Y2CuGe (Amm2) was studied in r2SCAN+rVV10, where its ΔH_f equals -0.68 eV/atom.
Within HSE06 hybrid DFT, WRuN2 (P3m1) (remark: doubtful: it relaxed to a cell whose proportions differ from the given one's by over 8%) is found to have a ΔH_f of 0.20 eV/atom.
YPdAuAg (I-4m2) was studied in HSE06 hybrid DFT (remark: doubtful: it includes the strain energy of another functional's geometry), where its ΔH_f equals -0.68 eV/atom.
Within DFT (PBEsol), Bi2AlGaO6 (Cm) is found to have a ΔH_f of -1.87 eV/atom.
TaNbRu4Ni2 (I4/mmm) was studied in HSE06 hybrid DFT, where its ΔH_f equals -0.30 eV/atom.
Within DFT-LDA, MoPt2Ag (P4/mmm) (remark: doubtful: it includes the strain energy of another functional's geometry) is found to have a ΔH_f of -0.25 eV/atom.
CdHg2TeSSe (P21) was studied in optB86b-vdW (remark: doubtful: it includes the strain energy of another functional's geometry), where its ΔH_f equals -0.25 eV/atom.
PbSnSeTe (Pmm2) was studied in SCAN, where its ΔH_f equals -0.37 eV/atom.
Within r2SCAN+SOC, InGa3AsSb3 (R3m) is found to have a ΔH_f of -0.24 eV/atom.
HfTe2 (I4/mmm) was studied in rVV10, where its ΔH_f equals -0.15 eV/atom.
LuNi2P2 (P-3m1) was studied in r2SCAN+rVV10, where its ΔH_f equals -1.01 eV/atom.
Within RPA@r2SCAN, CaAgAsO4 (I-4) (remark: doubtful: it includes the strain energy of another functional's geometry) is found to have a ΔH_f of -1.80 eV/atom.
Au2ZnSiS4 (Pmn21) was studied in r2SCAN+SOC (remark: doubtful: it includes the strain energy of another functional's geometry), where its ΔH_f equals -0.44 eV/atom.
HfMgB4 (P6/mmm) (1 + 1 superlattice) was studied in AM05, where its ΔH_f equals -0.58 eV/atom.
Within PET-OMat-S (machine-learned potential), Mg2NiCu (P4/mmm) is found to have a ΔH_f of -0.12 eV/atom.
Within DFT (PBEsol), NaGaIn2F6 (R-3m) is found to have a ΔH_f of -2.27 eV/atom.